Computed values

HfZrO4 (space group Pc, monoclinic), complex of tungsten replacing hafnium and interstitial hydrogen, polar orthorhombic phase, Hf and Zr in alternate (001) planes, charge 0, spin 1/2, about C1 symmetry
functional: r2SCAN on HSE06 geometries
total net spin on hydrogen atoms: -0.01 electrons
total net spin on hafnium atoms: 0.01 electrons
total net spin on oxygen atoms: 0.19 electrons
total net spin on tungsten atoms: 0.77 electrons
total net spin on zirconium atoms: 0.04 electrons

hexagonal La2O3 (space group P-3m1, trigonal), complex of nitrogen replacing oxygen and interstitial hydrogen, charge +1, spin 1/2, on the O site with 6 La at a mean 2.73 Å, about C1 symmetry
functional: r2SCAN on HSE06 geometries
remark: this charge is never the stable one
total net spin on hydrogen atoms: 0.05 electrons
total net spin on lanthanum atoms: 0.02 electrons
total net spin on nitrogen atoms: 0.75 electrons
total net spin on oxygen atoms: 0.17 electrons